At the HSE06-D3//r²SCAN+rVV10 level, imidazole adsorbed on bare Cu2O(111) (coverage 0.81 per nm², intact) shows an energy of adsorption, negative when adsorption is favorable of -2.03 eV. At the r²SCAN+rVV10 level, the CO2/Si0.5Ge0.5(100) adsorption system, clean p(2×2) substrate with buckled dimers (coverage 0.82 × 10¹⁴ cm⁻², molecular state) (remark: this method missed its lab check; one random arrangement of the alloy) shows an energy of adsorption, negative when adsorption is favorable of -0.76 eV. At the r²SCAN ΔSCF on r²SCAN+rVV10 geometries level, a surface Si atom (bonded to 3 Si, and to Si of the adsorbate; 0.3 Å below the adsorbate-free surface's top heavy atom) beside reacted SiHCl3 (split into Cl2HSi (on Si) and Cl (on Si)) on bare Si(100), with buckled dimers (p(2×2)) (coverage 0.85 per nm²) (remark: its lab check passed, but had no case like this; other products may be lower) shows a BE(Si 2p3/2) relative to E_vac of the surface prior to adsorption (single-line experimental calibration) of 104.45 eV, a Si 2p3/2 CLS relative to the substrate component of 0.21 eV, a ΔBE_initial(Si 2p3/2) vs. substrate peak of 0.10 eV and a final-state component of the Si 2p3/2 CLS (referenced to the substrate line) of 0.11 eV. At the HSE06 on r²SCAN geometries level, a Ga atom (bonded to 5 O; 3.80 Å from the defect) at an O vacancy holding one H (charge +1; as H on metal; the missing O was bonded to 1 In, 1 Ga and 1 Zn; nearest metals Ga at 1.8 Å, In at 2.1 Å, Zn at 2.5 Å, Ga at 2.8 Å and Zn at 3.4 Å) in amorphous In-Ga-Zn oxide (In:Ga:Zn = 1:2:1) (remark: such values missed their lab check; a learned potential made the glass) shows a ⁷¹Ga quadrupolar coupling constant C_Q of -31.1 MHz.